Task: estimate the rSCAN result for WAlO4 in Cmmm (+2.4% biaxial strain in the (010) plane).
Answer: density of states within about 0.2 eV of the Fermi level 0.168 states/eV per atom, energy relative to the unstrained cell 20.29 meV/atom and mean in-plane stress, positive in tension 13.40 GPa

Q: What does LDA (VWN) give for Pt3CuAl2 in #156 (+2.4% biaxial strain in the (0001) plane)?
A: The density of states within about 0.2 eV of the Fermi level is 0.499 states/eV per atom.

Task: estimate the r²SCAN+SOC result for Ir2RhCu in #25.
Answer: density of states within about 0.2 eV of the Fermi level 1.002 states/eV per atom and mean Fermi velocity 3.303 10⁵ m/s

Q: What does HSEsol give for Hf3VCN2 in #107?
A: The density of states within about 0.2 eV of the Fermi level is 0.338 states/eV per atom.